MACE-MPA-0+D3(BJ) (machine-learned potential) predicts that a sheet of In2Ga2Se3Te (+1.5% biaxial strain in its plane) has an energy relative to the unstrained cell of 3.456 meV/atom and a mean in-plane stress, positive in tension of 1.045 N/m.
GFN1-xTB (tight binding) predicts that W2Mo2S3Se5 in P3m1 (+0.8% biaxial strain in the (0001) plane) has an energy relative to the unstrained cell of 1.361 meV/atom and a mean in-plane stress, positive in tension of 1.463 GPa.
rev-vdW-DF2 predicts that monoclinic PdPtSe4 in P21/c, No. 14 (+1% biaxial strain in (001), no Poisson relaxation) has an energy relative to the unstrained cell of 1.662 meV/atom and a mean in-plane stress, positive in tension of 1.226 GPa.
GGA-PBEsol predicts that a 2D sheet of InSbSe2Te (in-plane strain: +0.5%, biaxial) has an energy relative to the unstrained cell of 0.365 meV/atom and a mean in-plane stress, positive in tension of 0.428 N/m.
MACE-MPA-0 (machine-learned potential) predicts that trigonal ordered Ta0.5Nb1.5VN3 in P3m1, No. 156 (+1.5% biaxial strain in (0001), no Poisson relaxation) has an energy relative to the unstrained cell of 10.52 meV/atom and a mean in-plane stress, positive in tension of 10.57 GPa.
GGA-PBEsol predicts that triclinic ordered Ga4Sn0.5Ge0.5O8 in P-1, No. 2 (-3% (010) biaxial strain) has an energy relative to the unstrained cell of 18.58 meV/atom and a mean in-plane stress, positive in tension of -8.862 GPa.
MACE-MPA-0+D3(BJ) (machine-learned potential) predicts that hexagonal tungsten disulphide in P63/mmc, No. 194 (+2.4% [11-20] uniaxial strain) has an energy relative to the unstrained cell of 7.537 meV/atom and a uniaxial stress, positive in tension of 5.467 GPa.
GGA-PBE gives LiIO3 in P63 (-1% biaxial strain in the (0001) plane) an energy relative to the unstrained cell of 1.114 meV/atom and a mean in-plane stress, positive in tension of -1.049 GPa.
GGA-PBE predicts that a 2D sheet of ordered MgI1.25Br0.75 (in-plane strain: +1.5%, biaxial) has an energy relative to the unstrained cell of 2.288 meV/atom and a mean in-plane stress, positive in tension of 0.543 N/m.
GGA-PBEsol gives monoclinic BiGe2SbTe5 in Cm, No. 8 (-0.8% (001) biaxial strain) an energy relative to the unstrained cell of 1.351 meV/atom and a mean in-plane stress, positive in tension of -0.840 GPa.
r2SCAN+D3(BJ)-ATM gives wurtzite aluminium phosphide in P63mc, No. 186 (+3% [1-100] uniaxial strain) an energy relative to the unstrained cell of 7.786 meV/atom and a uniaxial stress, positive in tension of 4.112 GPa.
GGA-PBEsol gives TiTa3Co8 in P-4m2 (-1% biaxial strain in the (001) plane) (remark: doubtful) an energy relative to the unstrained cell of 3.516 meV/atom.
GFN1-xTB (tight binding) gives fcc titanium (+3% biaxial strain in (110), no Poisson relaxation) an energy relative to the unstrained cell of 36.15 meV/atom and a mean in-plane stress, positive in tension of 9.135 GPa.
EAM (force field) predicts that orthorhombic TaW2 in Fmmm, No. 69 (-1% [100] uniaxial strain) has an energy relative to the unstrained cell of 1.484 meV/atom and a uniaxial stress, positive in tension of -2.888 GPa.
PET-MAD-S 1.6 (machine-learned potential) predicts that a 2D sheet of InSbTe3 (in-plane strain: -1.5%, biaxial) has an energy relative to the unstrained cell of 3.721 meV/atom and a mean in-plane stress, positive in tension of -1.291 N/m.
MACE-MPA-0 (machine-learned potential) predicts that orthorhombic titanium orthosilicate in Cmmm, No. 65 (+1.6% [100] uniaxial strain) has an energy relative to the unstrained cell of 2.962 meV/atom and a uniaxial stress, positive in tension of 6.338 GPa.
GGA-PBE predicts that beta-platinum(IV) oxide (+2.4% (001) biaxial strain) has an energy relative to the unstrained cell of 12.54 meV/atom and a mean in-plane stress, positive in tension of 7.619 GPa.
r2SCAN+rVV10 predicts that monoclinic ordered In1.5Ga1.5N2Sb in Cm, No. 8 (+3% (100) biaxial strain) (remark: doubtful) has an energy relative to the unstrained cell of 11.03 meV/atom.
GGA-PBE gives tetragonal niobium monophosphide in I41md, No. 109 (+1.5% (100) biaxial strain) an energy relative to the unstrained cell of 6.732 meV/atom and a mean in-plane stress, positive in tension of 4.434 GPa.
LDA gives orthorhombic GeMoSi5W2 in Fmm2, No. 42 (+0.8% (001) biaxial strain) an energy relative to the unstrained cell of 2.619 meV/atom and a mean in-plane stress, positive in tension of 4.008 GPa.
Tersoff (force field) gives orthorhombic ordered Si0.5Ge0.5 in Pmm2, No. 25 (+3% (001) biaxial strain) an energy relative to the unstrained cell of 17.06 meV/atom and a mean in-plane stress, positive in tension of 4.142 GPa.
GGA-PBEsol gives tetragonal ordered Hf0.25Ti0.25Zr0.5O2 in P-42m, No. 111 (-3% [001] uniaxial strain) an energy relative to the unstrained cell of 10.68 meV/atom and a uniaxial stress, positive in tension of -10.87 GPa.
GGA-PBE gives a 2D sheet of molybdenum(IV) sulfide (in-plane uniaxial ε = -1.6%, ⊥ shortest lattice translation) an energy relative to the unstrained cell of 3.183 meV/atom and a uniaxial stress, positive in tension of -2.062 N/m.
PET-MAD-S 1.6+D3(BJ) (machine-learned potential) predicts that orthorhombic ordered In0.5Al0.5P0.5As0.5 in Pmm2, No. 25 (+2.4% biaxial strain in (001), no Poisson relaxation) has an energy relative to the unstrained cell of 12.60 meV/atom and a mean in-plane stress, positive in tension of 3.361 GPa.
PET-OMat-S+D3(BJ) (machine-learned potential) predicts that trigonal ordered Hg0.5Zn0.5S in P3m1, No. 156 (-3.6% biaxial strain in (0001), no Poisson relaxation) has an energy relative to the unstrained cell of 26.88 meV/atom and a mean in-plane stress, positive in tension of -5.711 GPa.
GFN1-xTB (tight binding) gives monoclinic AsIn6P4Sb in C2, No. 5 (strained +5.4% in shear between [100] and [010]) an energy relative to the unstrained cell of 5.974 meV/atom and a shear stress of 1.306 GPa.
r²SCAN predicts that RuCo3NiSi10 in Imm2 (+2% biaxial strain in the (001) plane) (remark: doubtful) has an energy relative to the unstrained cell of 8.366 meV/atom.
GGA-PBEsol gives In3Ga2P5 in R3m (-0.75% uniaxial strain along [11-20]) an energy relative to the unstrained cell of 0.432 meV/atom and a uniaxial stress, positive in tension of -0.757 GPa.
PET-MAD-S 1.6 (machine-learned potential) predicts that W2Mo in Cmme (+2.4% biaxial strain in the (001) plane) has an energy relative to the unstrained cell of 21.42 meV/atom and a mean in-plane stress, positive in tension of 8.730 GPa.
r²SCAN gives LaY4N5 in R-3m (+2% biaxial strain in the (0001) plane, other dimensions held) an energy relative to the unstrained cell of 14.35 meV/atom and a mean in-plane stress, positive in tension of 7.162 GPa.
PET-OMAD-S (machine-learned potential) predicts that orthorhombic HfN5NbTi2Zr in Imm2, No. 44 (+1% [010] uniaxial strain) has an energy relative to the unstrained cell of 1.741 meV/atom and a uniaxial stress, positive in tension of 5.125 GPa.
GFN1-xTB (tight binding) predicts that SnSi4 in Cm (+0.5% biaxial strain in the (010) plane) has an energy relative to the unstrained cell of 0.580 meV/atom and a mean in-plane stress, positive in tension of 0.778 GPa.